Computed values

magnesium metaborate (MgB2O4) (space group C2/c, No. 15) by r2SCAN+rVV10 -> incompressibility 174 GPa
Sr2ZnS3 (space group Pnma) by r2SCAN+rVV10 -> incompressibility 55 GPa